Computed values

mBEEF run on CaPtPb2O6 (Cmmm), at 5 GPa (remark: doubtful) finished: electronic density of states near the Fermi level (within about 0.2 eV) = 0.141 states/eV per atom
PBEsol run on W5Mo (P-3m1), on the lattice of Ta5Mo finished: electronic density of states near the Fermi level (within about 0.2 eV) = 0.526 states/eV per atom, direction-averaged Drude plasma frequency = 6.984 eV, Drude ħω_p (ab-plane component) = 6.983 eV, bare c-axis plasma frequency ωp,c = 6.985 eV, (ρλ)_avg over directions = 8.810 10⁻¹⁶ Ω m², (ρλ)_ab = 8.825 10⁻¹⁶ Ω m²
rMS-RPBEl run on TlNiF6 (R-3) finished: electronic density of states near the Fermi level (within about 0.2 eV) = 0.346 states/eV per atom, spin polarization around the Fermi energy = 100 %, largest atomic spin magnetic moment = 0.882 μ_B
r2SCAN run on ZrGa2 (Cmcm) finished: electronic density of states near the Fermi level (within about 0.2 eV) = 0.531 states/eV per atom
LDA run on V3As (Pm-3n), lattice parameters set to V3P values (remark: doubtful: the average over energy may be far from the value at the Fermi level itself, and can even change the other way) finished: electronic density of states near the Fermi level (within about 0.2 eV) = 0.617 states/eV per atom
HSEsol run on Ag3BiSe4 (C2/m) finished: electronic density of states near the Fermi level (within about 0.2 eV) = 0.282 states/eV per atom
r2SCAN run on Ir3Zn (P-6m2) finished: electronic density of states near the Fermi level (within about 0.2 eV) = 0.885 states/eV per atom, average Fermi velocity = 4.238 10⁵ m/s
MS2 run on Zr3Pt (Pm-3n) (remark: doubtful: the average over energy may be far from the value at the Fermi level itself, and can even change the other way) finished: electronic density of states near the Fermi level (within about 0.2 eV) = 1.121 states/eV per atom
PBEsol run on Si3C (Imm2), -4.5% equibiaxial strain in (001) finished: electronic density of states near the Fermi level (within about 0.2 eV) = 0.324 states/eV per atom, ΔE vs. the undeformed cell = 33.71 meV per atom, mean in-plane stress σ∥ (positive = tensile) = -6.259 GPa
BEEF-vdW run on DyTi2Co2 (I4/mmm) (remark: doubtful: the run may have ended in a false, metastable or unconverged electronic or spin state) finished: electronic density of states near the Fermi level (within about 0.2 eV) = 1.850 states/eV per atom, spin polarization around the Fermi energy = -54.30 %, largest atomic spin magnetic moment = 4.626 μ_B
vdW-DF3-opt1 run on Au4AgIn (C2/m), ε_[001] = -0.8%, uniaxial finished: electronic density of states near the Fermi level (within about 0.2 eV) = 0.307 states/eV per atom
r2SCAN-L run on Ga4AlN4As (I-4m2), under 10 GPa finished: electronic density of states near the Fermi level (within about 0.2 eV) = 0.071 states/eV per atom
LDA run on 1T-tantalum ditelluride (P-3m1) finished: electronic density of states near the Fermi level (within about 0.2 eV) = 0.625 states/eV per atom, average Fermi velocity = 4.885 10⁵ m/s
HSE03 run on Sc2TiCu3 (Cmmm) finished: electronic density of states near the Fermi level (within about 0.2 eV) = 0.548 states/eV per atom, spin polarization around the Fermi energy = -6.96 %, largest atomic spin magnetic moment = 1.345 μ_B
PBEsol run on Ta4GaSiN2 (P-6m2) finished: electronic density of states near the Fermi level (within about 0.2 eV) = 0.352 states/eV per atom, G_Hill = 93.59 GPa, aggregate Young's modulus Y (VRH) = 248.7 GPa, single-crystal elastic constant C11 = 319.3 GPa, single-crystal elastic constant C12 = 193.6 GPa, single-crystal elastic constant C13 = 197.3 GPa
optB88-vdW run on TiRh3 (Pm-3m), -1.5% uniaxial strain along [001] finished: electronic density of states near the Fermi level (within about 0.2 eV) = 0.946 states/eV per atom, average Fermi velocity = 3.995 10⁵ m/s, ΔE vs. the undeformed cell = 2.504 meV per atom, uniaxial stress (tension positive) = -3.714 GPa
r2SCAN-L run on FeGa2Si (P63/mmc), on the lattice of FeAl2Si finished: electronic density of states near the Fermi level (within about 0.2 eV) = 0.376 states/eV per atom
PBEsol run on MgAg6Al (P-6m2) finished: electronic density of states near the Fermi level (within about 0.2 eV) = 0.322 states/eV per atom
HSE06 run on WRu2Cu (Cmcm) finished: electronic density of states near the Fermi level (within about 0.2 eV) = 0.482 states/eV per atom
r2SCAN+SOC run on ordered Ti3Ge0.5Si0.5 (P-6m2) finished: electronic density of states near the Fermi level (within about 0.2 eV) = 0.829 states/eV per atom
r2SCAN run on Er2Ni2Al (Immm) finished: electronic density of states near the Fermi level (within about 0.2 eV) = 0.899 states/eV per atom, spin polarization around the Fermi energy = -31.64 %, largest atomic spin magnetic moment = 2.910 μ_B
LDA run on Nb2Mn3Sn (R-3m), lattice parameters set to Nb2Mn3Ge values finished: electronic density of states near the Fermi level (within about 0.2 eV) = 1.116 states/eV per atom, spin polarization around the Fermi energy = 49.92 %, largest atomic spin magnetic moment = 0.974 μ_B
r2SCAN run on Ni4GeSi (P4/mmm) finished: electronic density of states near the Fermi level (within about 0.2 eV) = 0.367 states/eV per atom
r2SCAN run on LaPtAs (I41md), -1.5% biaxial strain in the (110) plane finished: electronic density of states near the Fermi level (within about 0.2 eV) = 0.413 states/eV per atom, ΔE vs. the undeformed cell = 6.117 meV per atom, mean in-plane stress σ∥ (positive = tensile) = -2.934 GPa